First-principles data

* ordered Hf$_{3.5}$Zr$_{0.5}$N$_3$ (Pm), neutral O$_{i}$, 28-atom supercell, referenced to the pure elements: HSE06 (remark: doubtful: it includes the strain energy of another functional's geometry) formation energy -4.75 eV
* YSc3Zn8 (P3m1), neutral Sc vacancy (next to 1 Sc, 3 Y and 12 Zn), 36-atom cell, from the pure elements: HSE06 (remark: doubtful: it includes the strain energy of another functional's geometry) formation energy 1.13 eV
* Cd2Zn3S2Se3 (Imm2), neutral Zn interstitial, 30-atom cell, from the pure elements: PBEsol formation energy 2.25 eV
* ordered In$_{0.875}$Ga$_{0.125}$Se$_{0.75}$S$_{0.25}$ (P1), neutral V$_{Se}$ (site 3 of 6), 32-atom supercell, referenced to the pure elements: PET-OMat-S (machine-learned potential) (remark: doubtful: it includes the strain energy of another functional's geometry) formation energy 1.90 eV